{"compound": "hcp iridium", "system": "-3% (11-20) biaxial strain", "method": "GGA-PBE", "out-of-plane strain normal to (11-20) [%]": 2.827}
{"compound": "Ge2As2Te5", "space_group": "P-3m1", "system": "+1% [11-20] uniaxial strain", "method": "rev-vdW-DF2", "unit cell dimension a [Å]": 4.155, "unit-cell edge length c [Å]": 16.57, "crystal density [g cm⁻³]": 6.217, "mean distance to the closest neighbouring atom [Å]": 2.916, "d_min(Ge–first shell) [Å]": 2.959, "first-shell Ge bond distance (max.) [Å]": 2.989, "observed": "unstrained Ge2As2Te5 (trigonal, P-3m1): a = 4.084, c = 17.01 Å, density = 6.3 g/cm³ (X-ray density)"}
{"compound": "AsVSe4", "system": "nanosheet, in the AsNbSe4 lattice", "method": "DFT-LDA", "DOS near EF (about ±0.2 eV) [states/eV per atom]": 0.387}
{"compound": "magnesium telluride", "space_group": "F-43m", "method": "r²SCAN", "crystal density [g cm⁻³]": 3.740, "mean distance to the closest neighbouring atom [Å]": 2.798, "unit cell dimension a [Å]": 6.462, "mean bond length between the Mg site and its 4 nearest neighbours [Å]": 2.798, "observed": "a = 6.42 Å (zincblende); MgTe (wurtzite, P63mc): density = 3.85 g/cm³"}